According to r2SCAN+rVV10, the cesium rubidium oxide CsRbO₂ (No. 189) has an E_form of -1.18 eV per atom.

According to r2SCAN, SrSn3Se4 (Pm) has an E_form of -0.90 eV per atom.

At the r2SCAN level, the magnesium gold fluoride MgAuF₅ (No. 2) shows an E_form of -2.31 eV per atom.

At the r2SCAN level, the barium telluride Ba₂Te (No. 166) shows an E_form of -1.31 eV per atom.

At the r2SCAN level, double perovskite Ba₂SmSbO₆ shows an E_form of -2.90 eV per atom.

According to HSE06, Sr3(BO3)2 (R-3c) has an E_form of -2.95 eV per atom.

According to r2SCAN, the calcium aluminum arsenide Ca₃AlAs₃ (No. 62) has an E_form of -1.27 eV per atom.

According to HSE06, the sodium scandium chloride NaScCl₄ (No. 60) has an E_form of -2.21 eV per atom.

At the HSE06 level, Mg2AuInS4 (Cm) shows an E_form of -0.96 eV per atom.

According to r2SCAN, La₃Cu₂ intermetallic (No. 139) has an E_form of -0.09 eV per atom.

According to PBEsol, VSb₃O₇ (No. 2) has an E_form of -1.67 eV per atom.

According to r2SCAN, CuIn₃P₂Te₂ (No. 115) has an E_form of -0.36 eV per atom.

According to r2SCAN, ScHfPd₆ intermetallic (No. 123) has an E_form of -0.90 eV per atom.

According to r2SCAN, Sc₄Se₃S (No. 65) has an E_form of -1.89 eV per atom.

At the r2SCAN level, MgZnPtO4 (P4122) shows an E_form of -1.66 eV per atom.

According to r2SCAN+rVV10, the manganese iron oxide Mn₂FeO₅ (No. 63) has an E_form of -1.94 eV per atom.